{"formula": "NH3 adsorbate on Ru(0001) precovered with acetylacetonate (acac) at an areal density of 2.5 nm⁻²", "case": "1.59 nm² cell, acac: acetylacetonate", "xc": "optB88-vdW//rev-vdW-DF2", "remark": "the same calculation in rev-vdW-DF2 missed its lab check on clean surfaces; the clean surface's cell may differ in width", "ΔE_ads relative to the clean surface (positive = weaker adsorption) [eV]": -0.35}
{"formula": "MoCl5 adsorbed on Mo(110) already carrying 23.2 B adatoms per square nanometre", "case": "periodic surface cell of 1.12 square nanometres", "xc": "optB88-vdW//rev-vdW-DF2", "remark": "the same calculation in rev-vdW-DF2 missed its lab check on clean surfaces; an adsorbed state may be short-lived; it may split as it lands; it binds differently on the clean surface", "ΔE_ads relative to the clean surface (positive = weaker adsorption) [eV]": 4.78}
{"formula": "HI adsorbed on Rh(111) already carrying 6.0 I adatoms per square nanometre", "case": "periodic surface cell of 1.01 square nanometres", "xc": "r²SCAN+rVV10//rev-vdW-DF2", "remark": "the same calculation in rev-vdW-DF2 missed its lab check on clean surfaces; an adsorbed state may be short-lived; the slab's lower magnetic state isn't used", "ΔE_ads relative to the clean surface (positive = weaker adsorption) [eV]": 0.17}
{"formula": "IrH(PF3)4 adsorbed on Ir(111) precovered with 5.0 P per nm²", "case": "1.61 nm² cell", "xc": "RPBE//rev-vdW-DF2", "remark": "the same calculation in rev-vdW-DF2 missed its lab check on clean surfaces; an adsorbed state may be short-lived", "ΔE_ads relative to the clean surface (positive = weaker adsorption) [eV]": -0.08}
{"formula": "Ni(iPr-amd)2 adsorbed on Al/Ni-terminated NiAl(110) precovered with 7.3 CH3 per nm²", "case": "1.64 nm² cell, iPr-amd: N,N'-diisopropylacetamidinate", "xc": "rev-vdW-DF2", "remark": "this method missed its lab check on clean surfaces; it binds differently on the clean surface", "ΔE_ads relative to the clean surface (positive = weaker adsorption) [eV]": 1.01}
{"formula": "Ni(dmap)2 adsorbed on Ni/Si-terminated NiSi(111) precovered with 2.6 Si per nm²", "case": "1.54 nm² cell, dmap: 1-dimethylamino-2-propoxide", "xc": "r²SCAN+rVV10//rev-vdW-DF2", "remark": "the same calculation in rev-vdW-DF2 missed its lab check on clean surfaces; an adsorbed state may be short-lived; it binds differently on the clean surface", "ΔE_ads relative to the clean surface (positive = weaker adsorption) [eV]": 0.96}